{"compound": "Pd9TiY2", "space_group": "P4/mmm", "system": "neutral Pd on the Y site, supercell of 24 atoms", "method": "DFT-PBEsol", "D(E) averaged from about 0.4 eV below to about 0.4 eV above EF [states/eV per atom]": 0.658}
{"compound": "Nb5Ba2O9", "space_group": "P4/mmm", "system": "Rb replacing Ba, 1 in every 4 substituted", "method": "DFT (r2SCAN)", "lattice constant a [Å]": 4.166, "c-axis lattice parameter [Å]": 12.29, "avg. dopant–NN distance (12 neighbors) [Å]": 2.942, "relative change in mean atomic volume [%]": -0.327}
{"compound": "In3AgAu6", "space_group": "P2_1/m", "method": "rev-vdW-DF2", "calculated electronic band gap [eV]": 0.0}
{"compound": "NbCuO3", "space_group": "P2_1/c", "method": "DFT (r2SCAN)", "lattice constant a [Å]": 5.642, "lattice parameter b [Å]": 5.126, "c-axis lattice parameter [Å]": 7.689, "density [g/cm^3]": 6.133, "average distance from each atom to its closest neighbor [Å]": 1.920, "conventional-cell β [°]": 95.31}
{"compound": "Be2CdSe3", "space_group": "Cc", "method": "DFT-PBEsol", "reciprocal of the direction-averaged inverse hole effective mass [m₀]": 0.403}
{"compound": "LuFrS2", "space_group": "P6_3/mmc", "system": "(11-20) surface, 9.9 Å thin film", "method": "hybrid DFT (HSE06)", "ionization potential [eV]": 4.3}
{"compound": "W5Ta4", "space_group": "I4/mmm", "method": "OFR2", "D(E) averaged from about 0.4 eV below to about 0.4 eV above EF [states/eV per atom]": 0.658}
{"compound": "Nb2RhS6", "space_group": "C2/m", "system": "sheet, 1 layer", "method": "HSE06+D3(BJ)", "remark": "doubtful: it includes the strain energy of another functional's geometry", "formation enthalpy [eV atom⁻¹]": -0.9}